With CCSD(T)//ωB97X-D3(BJ), we obtain for gaseous SbMe2(NHtBu) (name: (tert-butylamido)dimethylantimony) (remark: not checked against measurements) a vertical IE of 8.29 eV and an AIE of 7.46 eV.
With ωB97M-V//ωB97X-D3(BJ), we obtain for gaseous VCpF (name: (cyclopentadienyl)fluorovanadium) (remark: not checked against measurements) a vertical IE of 7.43 eV and an AIE of 7.27 eV.
Calculations on gaseous NbCl4(OtBu) (name: (tert-butoxo)tetrachloroniobium) with r2SCAN-D4//ωB97X-D3(BJ) (remark: not checked against measurements) yield a vertical IE of 9.68 eV, a vertical electron affinity (VEA) of 2.04 eV, an adiabatic EA of 2.46 eV and an anion VDE of 2.63 eV.
Calculations on gaseous AsMe2(SiMe3) (name: dimethyl(trimethylsilyl)arsine) with r2SCAN-D4//ωB97X-D3(BJ) (remark: not checked against measurements) yield a vertical IE of 7.86 eV and an AIE of 7.19 eV.
With B2GP-PLYP-D3(BJ)//ωB97X-D3(BJ), we obtain for gaseous LaCp2H (name: bis(cyclopentadienyl)hydridolanthanum) (remark: not checked against measurements) a vertical IE of 7.76 eV, a first adiabatic ionization energy (cation relaxes to a rearranged structure) of 6.52 eV, a vertical electron affinity (VEA) of 0.37 eV, an adiabatic EA of 0.49 eV and an anion VDE of 0.49 eV.
With B2GP-PLYP-D3(BJ)//ωB97X-D3(BJ), we obtain for gaseous Hf(CF3)(NMe2)3 (name: tris(dimethylamido)(trifluoromethyl)hafnium) (remark: not checked against measurements) a vertical IE of 8.39 eV and a first adiabatic ionization energy (cation relaxes to a rearranged structure) of 6.05 eV.
With CCSD(T)//ωB97X-D3(BJ), we obtain for gaseous La(SiMe3)Cl2 (name: dichloro(trimethylsilyl)lanthanum) (remark: not checked against measurements) a vertical IE of 7.72 eV, an AIE of 6.96 eV, a vertical electron affinity (VEA) of 0.81 eV, an adiabatic electron affinity including structural rearrangement of the anion of 1.31 eV and a vertical detachment energy of the isomerized anion of 1.56 eV.
Calculations on gaseous Pt(CO)3(SMe2) (name: tricarbonyl(dimethyl sulfide)platinum) with PBE0-D3(BJ)//ωB97X-D3(BJ) (remark: not checked against measurements) yield a vertical IE of 7.94 eV, an AIE of 7.36 eV, an EA_ad (anion is a loosely bound fragment complex) of 1.18 eV and an anion VDE (anion is a weakly bound complex of fragments) of 1.70 eV.
Calculations on gaseous CoCp(CO)(SMe2) (name: carbonyl(cyclopentadienyl)(dimethyl sulfide)cobalt) with r2SCAN-D4//ωB97X-D3(BJ) (remark: not checked against measurements; the double hybrid and the other functionals disagree; a ground state's spin is unsure) yield a vertical IE of 6.29 eV, an AIE of 6.09 eV and an EA_ad (anion is a loosely bound fragment complex) of 0.32 eV.
Calculations on gaseous Cr(CO)4(NH3) (name: amminetetracarbonylchromium) with PBE0-D3(BJ)//ωB97X-D3(BJ) (remark: not checked against measurements; the double hybrid and the other functionals disagree) yield a vertical IE of 7.36 eV.
With PBE0-D3(BJ)//ωB97X-D3(BJ), we obtain for gaseous FeCpEt(CO)2 (name: dicarbonyl(cyclopentadienyl)(ethyl)iron) (remark: not checked against measurements) a vertical IE of 7.46 eV, an AIE of 7.17 eV and an anion VDE of 0.95 eV.
Calculations on gaseous SiMe3(CH2tBu) (name: trimethyl(neopentyl)silane) with CCSD(T)//ωB97X-D3(BJ) (remark: not checked against measurements) yield a vertical IE of 9.84 eV and an AIE of 8.82 eV.
With CCSD(T)//ωB97X-D3(BJ), we obtain for gaseous SiEt3Cl (name: chlorotriethylsilane) (remark: not checked against measurements) a vertical IE of 10.08 eV and an AIE of 9.19 eV.
Calculations on gaseous Sb(SiMe3)Cl2 (name: dichloro(trimethylsilyl)antimony) with r2SCAN-D4//ωB97X-D3(BJ) (remark: not checked against measurements) yield a vertical IE of 8.28 eV, an AIE of 7.87 eV, a vertical electron affinity (VEA) of 0.42 eV, an adiabatic EA of 1.83 eV and an anion VDE of 3.37 eV.
Calculations on gaseous NiH(iPr-amd) (name: (N,N'-diisopropylacetamidinato)hydridonickel) with PBE0-D3(BJ)//ωB97X-D3(BJ) (remark: not checked against measurements) yield a vertical IE of 7.38 eV, a vertical electron affinity (VEA) of 0.71 eV, an adiabatic EA of 1.01 eV and an anion VDE of 1.22 eV.
With B2GP-PLYP-D3(BJ)//ωB97X-D3(BJ), we obtain for gaseous V(NtBu)H3 (name: (tert-butylimido)trihydridovanadium) (remark: not checked against measurements; the double hybrid and the other functionals disagree) a vertical IE of 10.65 eV.
Calculations on gaseous InF3(NHMe2) (name: (dimethylamine)trifluoroindium) with CCSD(T)//ωB97X-D3(BJ) (remark: not checked against measurements) yield a vertical IE of 11.90 eV, an adiabatic ionization potential (cation consists of loosely bound fragments) of 9.35 eV, an adiabatic EA of 1.13 eV and an anion VDE of 2.50 eV.
Calculations on gaseous Mo(CO)4(py) (name: tetracarbonyl(pyridine)molybdenum) with PBE0-D3(BJ)//ωB97X-D3(BJ) (remark: not checked against measurements) yield a vertical IE of 7.34 eV, an AIE of 7.11 eV, a vertical electron affinity (VEA) of 1.13 eV, an adiabatic EA of 1.26 eV and an anion VDE of 1.45 eV.
Calculations on gaseous Ti(OtBu) (name: (tert-butoxo)titanium) with CCSD(T)//ωB97X-D3(BJ) (remark: not checked against measurements; a ground state's spin is unsure; spin-contaminated; this method's vertical and adiabatic electronic energies are in an impossible order, so at least one is poor) yield a vertical IE of 6.06 eV and a first adiabatic ionization energy (cation relaxes to a rearranged structure) of 6.19 eV.
With r2SCAN-D4//ωB97X-D3(BJ), we obtain for gaseous Ti(NHMe)(NMe2)3 (name: tris(dimethylamido)(methylamido)titanium) (remark: not checked against measurements) a vertical IE of 6.90 eV, an AIE of 6.52 eV, an adiabatic EA of 0.08 eV and an anion VDE of 0.52 eV.
Calculations on gaseous AlF3(thf) (name: trifluoro(tetrahydrofuran)aluminium) with CCSD(T)//ωB97X-D3(BJ) (remark: not checked against measurements) yield a vertical IE of 12.07 eV, an adiabatic ionization potential (cation consists of loosely bound fragments) of 10.78 eV, an adiabatic electron affinity including structural rearrangement of the anion of 1.17 eV and a vertical detachment energy of the isomerized anion of 4.32 eV.
With ωB97M-V//ωB97X-D3(BJ), we obtain for gaseous YCl3(thf) (name: trichloro(tetrahydrofuran)yttrium) (remark: not checked against measurements) a vertical IE of 10.73 eV, an AIE of 9.69 eV, an adiabatic EA of 0.29 eV and an anion VDE of 1.02 eV.
With B2GP-PLYP-D3(BJ)//ωB97X-D3(BJ), we obtain for gaseous Y(NEtMe)2(OH) (name: bis(ethylmethylamido)(hydroxo)yttrium) (remark: not checked against measurements) a vertical IE of 7.37 eV, a first adiabatic ionization energy (cation relaxes to a rearranged structure) of 6.67 eV, a vertical electron affinity (VEA) of 0.12 eV, an adiabatic EA of 0.37 eV and an anion VDE of 0.68 eV.
Calculations on gaseous AsCl2(NEt2) (name: dichloro(diethylamino)arsine) with CCSD(T)//ωB97X-D3(BJ) (remark: not checked against measurements) yield a vertical IE of 8.96 eV, an adiabatic EA of 1.28 eV and an anion VDE of 3.00 eV.
With B2GP-PLYP-D3(BJ)//ωB97X-D3(BJ), we obtain for gaseous Mg(NEtMe)2 (name: bis(ethylmethylamido)magnesium) (remark: not checked against measurements) a vertical IE of 7.18 eV, an AIE of 6.94 eV, an adiabatic EA of 0.27 eV and an anion VDE of 0.99 eV.